K$_2$TeAt$_6$ (I4/m) by PBEsol => electron effective mass m* 0.49 m_e
PbSnCs$_2$Se$_6$ (P1), +2% biaxial strain in the (001) plane, other dimensions held by PBEsol => electron effective mass m* 0.54 m_e
Pt$_3$Ti$_2$ZrSi$_3$ (P3m1), +2% biaxial strain in the (0001) plane, other dimensions held by PBEsol => electron effective mass m* 0.50 m_e
C4H6N4O3S2 (P-1), at 2 GPa by HISS => electron effective mass m* 2.25 m_e
urea (CH4N2O) (P-421m), at 1 GPa by GLLB-SC => electron effective mass m* 2.67 m_e
LiICl$_2$ (P6$_3$/mmc) by vdW-DF-cx => electron effective mass m* 0.52 m_e
manganous sulfide (P4$_2$/mnm) by r²SCAN => electron effective mass m* 1.75 m_e
potassium metatantalate (Pm-3m), -1% biaxial strain in the (110) plane by GLLB-SC => electron effective mass m* 0.51 m_e [expt.: unstrained KTaO3 (perovskite, Pm-3m): electron mass 0.8 m_e (density-of-states, Seebeck coefficient)]
Al2SiO5 (Pnnm), +5.4% shear strain between [100] and [001] by optPBE-vdW (remark: doubtful: the differences between the cells may be largely numerical noise or rounding) => electron effective mass m* 0.47 m_e
GeH3BCl5NSi (P21/m), at 1 GPa by r2SCAN+D3(BJ) => electron effective mass m* 2.32 m_e
C$_2$H$_5$N$_3$O$_3$ (Cc), at 2 GPa by LDA => electron effective mass m* 2.16 m_e
zinc monoxide (P3m1) by LDA => electron effective mass m* 0.15 m_e [expt.: ZnO (phase not stated): electron mass 0.27 m_e (4 K)]
InCdBr$_3$ (Pnma) by LDA => electron effective mass m* 0.62 m_e
SrNa2S2 (P-3m1) by MS0 => electron effective mass m* 0.32 m_e
Ge$_3$Cl$_8$ (F-43c) by PBEsol+D3(BJ) => electron effective mass m* 2.01 m_e
C$_{29}$H$_{23}$OP (Cc), at 1 GPa by rVV10 (remark: doubtful) => electron effective mass m* 6.27 m_e
InScAl2N4 (P3m1) by mBJ => electron effective mass m* 0.42 m_e
Ga$_4$As$_3$F$_3$ (Cm) by PBEsol => electron effective mass m* 0.07 m_e
WMoZrO$_8$ (Cm) by HSE06 => electron effective mass m* 0.86 m_e
cubic perovskite caesium manganese chloride by PBEsol (remark: doubtful) => electron effective mass m* 3.71 m_e
In$_2$ScYN$_4$ (R3m), +3% biaxial strain in the (0001) plane by r²SCAN => electron effective mass m* 0.23 m_e
RhSrBaH$_5$ (Imm2) by EV93 (remark: doubtful) => electron effective mass m* 0.78 m_e
cobalt(II) pyrovanadate (C2/c) by r²SCAN (remark: doubtful) => electron effective mass m* 2.99 m_e
Bi$_2$Ba$_4$S (I4/mmm) by r2SCAN+D4 => electron effective mass m* 0.29 m_e
PdNa$_2$S$_2$ (Cmc2$_1$) by OFR2 => electron effective mass m* 0.71 m_e
CdAg$_2$SiSSe$_3$ (Cm) by HSE06 => electron effective mass m* 0.16 m_e
C$_8$H$_9$NOS (P-1), at 3 GPa by r2SCAN+rVV10 (remark: doubtful) => electron effective mass m* 2.82 m_e
scandium dioxide (C2/m), +2.4% biaxial strain in the (001) plane by BLYP => electron effective mass m* 1.64 m_e
TaTlF$_8$ (Amm2) by SCAN => electron effective mass m* 0.48 m_e
aluminium tetraoxycarbide (Cmc2$_1$), +4.5% shear strain between [010] and [100] by MGGAC => electron effective mass m* 0.41 m_e
Ga$_2$Li$_2$SiS$_6$ (Cc) by r²SCAN => electron effective mass m* 0.47 m_e
Re$_2$HfS$_3$Se$_2$Te (Cm) by LAK => electron effective mass m* 1.19 m_e